Simulation summary

Task: estimate the r²SCAN result for a neutral O interstitial in MoMnIr2 (space group P4/mmm) (32-atom cell, from the pure elements) (remark: doubtful: it includes the strain energy of another functional's geometry).
Answer: defect formation energy 0.37 eV

Q: What does PET-OMAD-S (machine-learned potential) give for Cu6La2Sr (space group P6/mmm, No. 191) (remark: doubtful: it relaxed to a cell whose proportions differ from the given one's by over 8%)?
A: The bulk modulus is 60 GPa.

Task: estimate the r2SCAN+SOC result for Mo2VB2 (101) (space group P4/mbm, No. 127) (8.2 Å film) (remark: doubtful: it includes the strain energy of another functional's geometry).
Answer: surface energy 3.65 J/m2

Q: What does r²SCAN give for PdScY (10-10) (space group P-62m, No. 189) (6.1 Å film)?
A: The work function is 2.99 eV.

Task: estimate the optB86b-vdW result for BiKS2 (11-20) (space group P-3m1, No. 164) (8.1 Å film).
Answer: ionization energy 4.65 eV

Q: What does BEEF-vdW give for a neutral Mg antisite on the Ag site (Mg_Ag) in SnAgMg (space group F-43m, No. 216) (24-atom cell, from the pure elements)?
A: The defect formation energy is 0.44 eV.

Task: estimate the HSE result for Al4Co2Ru3Ta (010) (space group Amm2, No. 38) (6.3 Å film) (remark: doubtful).
Answer: net moment 0.24 μB/atom

Task: estimate the HSE result for Cu3NiCo (11-20) (space group R3m, No. 160) (7.4 Å film).
Answer: density of states within about 0.2 eV of the Fermi level 0.284 states/eV per atom, spin polarisation near the Fermi level 9.46 % and largest spin moment on one atom 2.139 μB

Q: What does r2SCAN+D3(BJ) give for a neutral B interstitial in MgLa2CBi (space group P4/mmm) (40-atom cell)?
A: The density of states within about 0.4 eV of the Fermi level is 0.405 states/eV per atom.

Q: What does r2SCAN+D3(BJ) give for ZrVO4 (space group C2/m)?
A: The largest spin moment on one atom is 0.792 μB.

Task: estimate the EAM (force field) result for the (10-10) surface of ZrAu2Al (space group P63/mmc) (11.5 Å film).
Answer: surface energy 1.24 J/m2

Q: What does GGA-PBEsol give for a Se substitutional on Te (Se_Te) (next to 6 Te) in PbTe3 (space group P4/nmm, No. 129) (1 in 24)?
A: The density of states within about 0.4 eV of the Fermi level is 0.437 states/eV per atom.